Relaxed structures from a DFT study of pyridine adsorbed on Ge(111), with one Cl on each top Ge atom

They can include metastable forms and reference structures, such as a clean host or a free molecule. Learned potentials proposed many of the starting structures, and made any amorphous part.

A slab (C5Cl9Ge54H14N), relaxed in r2SCAN+rVV10 with the first 27 atoms held:
83
Lattice="11.9997 0 0 -5.9999 10.3921 0 0 0 32" pbc="T T F"
H 0 0 5
H 4 0 5
H 8 0 5
H -2 3.464 5
H 2 3.464 5
H 6 3.464 5
H -4 6.928 5
H 0 6.928 5
H 4 6.928 5
Ge 0 0 6.541
Ge 4 0 6.541
Ge 8 0 6.541
Ge -2 3.464 6.541
Ge 2 3.464 6.541
Ge 6 3.464 6.541
Ge -4 6.928 6.541
Ge 0 6.928 6.541
Ge 4 6.928 6.541
Ge 0 2.309 7.357
Ge 4 2.309 7.357
Ge 8 2.309 7.357
Ge -2 5.773 7.357
Ge 2 5.773 7.357
Ge 6 5.773 7.357
Ge -4 9.237 7.357
Ge 0 9.237 7.357
Ge 4 9.237 7.357
Ge 0.003 2.306 9.793
Ge 4.003 2.308 9.794
Ge 8.003 2.308 9.794
Ge -1.997 5.772 9.793
Ge 2.003 5.771 9.792
Ge 6.003 5.772 9.794
Ge -3.997 9.237 9.793
Ge 0.003 9.236 9.793
Ge 4.004 9.236 9.793
Ge 2.005 1.152 10.617
Ge 6.005 1.152 10.616
Ge 10.005 1.152 10.617
Ge 0.004 4.615 10.61
Ge 4.005 4.616 10.614
Ge 8.005 4.616 10.615
Ge -1.996 8.081 10.612
Ge 2.005 8.081 10.61
Ge 6.005 8.08 10.614
Ge 2.008 1.154 13.066
Ge 6.006 1.151 13.065
Ge 10.007 1.151 13.068
Ge 0.013 4.611 13.055
Ge 4.003 4.612 13.062
Ge 8.007 4.614 13.065
Ge -1.991 8.078 13.059
Ge 2.006 8.078 13.056
Ge 6.007 8.079 13.064
Ge -1.987 3.463 13.839
Ge 6.006 3.461 13.84
Ge -3.989 6.923 13.838
Ge 0.01 6.919 13.829
Ge 4.007 6.923 13.833
Ge -5.99 10.388 13.841
Ge -1.992 10.386 13.84
Ge 2.008 10.384 13.84
Ge 2.008 3.459 13.854
Cl -1.976 3.472 15.997
Cl 1.993 3.498 16.001
Cl 6.005 3.461 15.996
Cl -3.984 6.922 15.996
Cl 0.014 6.913 15.981
Cl 3.994 6.93 15.99
Cl -5.985 10.39 15.997
Cl -1.99 10.386 15.996
Cl 2.008 10.372 15.998
N 1.471 4.705 18.849
H 3.319 5.604 18.765
C 2.257 5.781 18.912
H -0.459 4.003 18.954
C 0.162 4.893 19.018
C 1.783 7.066 19.145
H 2.47 7.903 19.177
C -0.411 6.135 19.261
C 0.419 7.246 19.325
H -1.483 6.226 19.385
H 0.009 8.233 19.503

A slab (C5Cl9Ge54H14N), relaxed in r2SCAN+rVV10 with the first 27 atoms held:
83
Lattice="11.9997 0 0 -5.9999 10.3921 0 0 0 32" pbc="T T F"
H 0 0 5
H 4 0 5
H 8 0 5
H -2 3.464 5
H 2 3.464 5
H 6 3.464 5
H -4 6.928 5
H 0 6.928 5
H 4 6.928 5
Ge 0 0 6.541
Ge 4 0 6.541
Ge 8 0 6.541
Ge -2 3.464 6.541
Ge 2 3.464 6.541
Ge 6 3.464 6.541
Ge -4 6.928 6.541
Ge 0 6.928 6.541
Ge 4 6.928 6.541
Ge 0 2.309 7.357
Ge 4 2.309 7.357
Ge 8 2.309 7.357
Ge -2 5.773 7.357
Ge 2 5.773 7.357
Ge 6 5.773 7.357
Ge -4 9.237 7.357
Ge 0 9.237 7.357
Ge 4 9.237 7.357
Ge 0.004 2.308 9.794
Ge 4.003 2.307 9.794
Ge 8.004 2.308 9.794
Ge -1.996 5.772 9.794
Ge 2.003 5.772 9.793
Ge 6.004 5.772 9.793
Ge -3.996 9.236 9.793
Ge 0.003 9.236 9.793
Ge 4.003 9.236 9.793
Ge 2.005 1.152 10.617
Ge 6.006 1.152 10.615
Ge 10.005 1.152 10.616
Ge 0.005 4.616 10.616
Ge 4.005 4.615 10.611
Ge 8.005 4.617 10.615
Ge -1.994 8.081 10.615
Ge 2.004 8.081 10.613
Ge 6.005 8.081 10.61
Ge 6.008 1.15 13.064
Ge 10.009 1.15 13.065
Ge 2.007 1.15 13.068
Ge 0.008 4.615 13.066
Ge 4.008 4.617 13.058
Ge 8.009 4.62 13.064
Ge -1.993 8.078 13.063
Ge 2.01 8.078 13.06
Ge 6.013 8.077 13.055
Ge -1.993 3.459 13.84
Ge 2.012 3.461 13.841
Ge 6.01 3.461 13.834
Ge -3.989 6.926 13.848
Ge 0.01 6.926 13.84
Ge 4.014 6.926 13.833
Ge -5.991 10.382 13.843
Ge -1.99 10.386 13.843
Ge 2.01 10.386 13.84
Cl -1.995 3.463 15.998
Cl 2.021 3.465 15.999
Cl 6.005 3.468 15.992
Cl 0.01 6.924 15.997
Cl 4.014 6.928 15.985
Cl 7.973 6.96 15.995
Cl -1.987 10.384 15.998
Cl 2.014 10.383 15.997
Cl 6.006 10.369 15.999
H 7.071 5.082 18.587
C 6.244 5.749 18.815
N 6.533 7.052 18.825
H 4.802 4.171 19.038
C 4.976 5.24 19.066
C 5.535 7.897 19.088
H 5.79 8.952 19.083
C 3.948 6.131 19.342
C 4.233 7.489 19.354
H 2.944 5.774 19.536
H 3.462 8.223 19.556

A slab (C5Cl9Ge54H14N), relaxed in r2SCAN+rVV10 with the first 27 atoms held:
83
Lattice="11.9997 0 0 -5.9999 10.3921 0 0 0 32" pbc="T T F"
H 0 0 5
H 4 0 5
H 8 0 5
H -2 3.464 5
H 2 3.464 5
H 6 3.464 5
H -4 6.928 5
H 0 6.928 5
H 4 6.928 5
Ge 0 0 6.541
Ge 4 0 6.541
Ge 8 0 6.541
Ge -2 3.464 6.541
Ge 2 3.464 6.541
Ge 6 3.464 6.541
Ge -4 6.928 6.541
Ge 0 6.928 6.541
Ge 4 6.928 6.541
Ge 0 2.309 7.357
Ge 4 2.309 7.357
Ge 8 2.309 7.357
Ge -2 5.773 7.357
Ge 2 5.773 7.357
Ge 6 5.773 7.357
Ge -4 9.237 7.357
Ge 0 9.237 7.357
Ge 4 9.237 7.357
Ge 0.004 2.306 9.794
Ge 4.003 2.305 9.793
Ge 8.004 2.306 9.793
Ge -1.995 5.771 9.793
Ge 2.003 5.77 9.793
Ge 6.004 5.771 9.793
Ge -3.996 9.235 9.794
Ge 0.003 9.233 9.794
Ge 4.003 9.234 9.794
Ge 6.005 1.149 10.613
Ge 2.005 1.151 10.616
Ge 10.005 1.15 10.614
Ge 0.005 4.615 10.616
Ge 4.005 4.614 10.608
Ge 8.007 4.615 10.611
Ge -1.995 8.078 10.618
Ge 2.005 8.078 10.614
Ge 6.006 8.079 10.614
Ge 6.006 1.146 13.061
Ge 10.007 1.148 13.064
Ge 2.005 1.15 13.065
Ge 0.011 4.609 13.064
Ge 4 4.607 13.053
Ge 8.008 4.612 13.058
Ge -1.993 8.075 13.069
Ge 2.009 8.073 13.064
Ge 6.003 8.074 13.063
Ge -1.991 3.457 13.839
Ge 6.007 3.457 13.825
Ge -3.995 6.919 13.84
Ge 0.01 6.917 13.842
Ge 4.008 6.911 13.838
Ge -5.992 10.382 13.84
Ge -1.994 10.386 13.841
Ge 2.008 10.382 13.838
Ge 2.009 3.455 13.853
Cl 4.012 0.001 15.998
Cl -1.986 3.456 15.995
Cl 2.043 3.485 16.001
Cl 6.014 3.471 15.982
Cl 0.022 6.916 16
Cl 4.012 6.891 15.992
Cl 8.003 6.913 15.998
Cl -5.986 10.384 15.996
Cl 2.013 10.38 15.996
H 4.434 2.983 18.71
C 4.217 4.032 18.89
N 2.929 4.377 18.855
H 1.58 5.921 19.022
H 6.277 4.594 19.14
C 5.248 4.932 19.131
C 2.634 5.661 19.064
C 4.926 6.264 19.349
C 3.589 6.638 19.318
H 5.701 6.999 19.536
H 3.289 7.666 19.476

A slab (C5Cl9Ge54H14N), relaxed in r2SCAN+rVV10 with the first 27 atoms held:
83
Lattice="11.9997 0 0 -5.9999 10.3921 0 0 0 32" pbc="T T F"
H 0 0 5
H 4 0 5
H 8 0 5
H -2 3.464 5
H 2 3.464 5
H 6 3.464 5
H -4 6.928 5
H 0 6.928 5
H 4 6.928 5
Ge 0 0 6.541
Ge 4 0 6.541
Ge 8 0 6.541
Ge -2 3.464 6.541
Ge 2 3.464 6.541
Ge 6 3.464 6.541
Ge -4 6.928 6.541
Ge 0 6.928 6.541
Ge 4 6.928 6.541
Ge 0 2.309 7.357
Ge 4 2.309 7.357
Ge 8 2.309 7.357
Ge -2 5.773 7.357
Ge 2 5.773 7.357
Ge 6 5.773 7.357
Ge -4 9.237 7.357
Ge 0 9.237 7.357
Ge 4 9.237 7.357
Ge 0.004 2.308 9.792
Ge 4.003 2.308 9.794
Ge 8.003 2.308 9.792
Ge -1.996 5.772 9.792
Ge 2.006 5.774 9.791
Ge 6.002 5.773 9.793
Ge -3.997 9.236 9.794
Ge 0.003 9.235 9.794
Ge 4.004 9.235 9.793
Ge 2.004 1.152 10.616
Ge 6.004 1.152 10.614
Ge 10.005 1.151 10.609
Ge 0.009 4.619 10.605
Ge 4.005 4.616 10.617
Ge 8.003 4.618 10.608
Ge -1.996 8.08 10.616
Ge 2.005 8.081 10.617
Ge 6.005 8.081 10.618
Ge 0.011 4.619 13.048
Ge 2.004 1.153 13.066
Ge 6.005 1.151 13.062
Ge 10.006 1.153 13.054
Ge 4.005 4.615 13.067
Ge 8.007 4.615 13.052
Ge -1.993 8.078 13.066
Ge 2.005 8.08 13.067
Ge 6.007 8.08 13.069
Ge 0.004 -0.001 13.843
Ge 8.009 0 13.838
Ge -1.986 3.465 13.816
Ge 2.004 3.462 13.843
Ge 6.011 3.461 13.836
Ge -3.991 6.919 13.842
Ge 0.007 6.921 13.844
Ge 4.008 6.924 13.842
Ge -1.994 10.388 13.84
Cl 8.022 0.016 15.995
Cl 11.993 0.009 16
Cl -1.952 3.484 15.96
Cl 1.998 3.464 15.997
Cl 6.036 3.457 15.993
Cl 0.011 6.908 15.997
Cl 4.011 6.92 15.998
Cl 8.016 6.897 15.999
Cl -1.989 10.385 15.997
H 7.282 1.887 18.744
H 9.476 0.686 18.905
C 8.207 2.434 18.89
H 7.284 4.386 18.916
C 9.42 1.766 18.979
C 8.204 3.819 18.984
H -0.456 2.022 19.223
C -1.422 2.514 19.156
N -1.408 3.845 19.246
C -2.582 4.473 19.162
H -2.549 5.557 19.234
